{"formula": "ScTaRu2", "sg": "Fm-3m, cubic", "xc": "r²SCAN+rVV10", "magnetic moment [μB per atom]": 0.00}